DFT results

hexagonal gallium nitride, complex formed by a S-for-N substitution and a Ga monovacancy, charge +1, spin 3/2, about C3v symmetry, nucleus: Ga with 4 N at 1.93 to 1.94 Å, 1.93 Å from the atom with the most spin, mean of 6 alike by HSE06 (remark: the ground state is unsure) => ⁶⁹Ga quadrupolar coupling constant CQ 9.38 MHz, quadrupole asymmetry parameter 0.63, net unpaired spin inside the atomic Voronoi polyhedron -0.006 electrons, Ns↑ − Ns↓ in the atom's PAW sphere -0.006 electrons, p-projected spin magnetization within the atom's PAW sphere -0.011 electrons, d contribution to the site's PAW-sphere spin magnetisation 0.009 electrons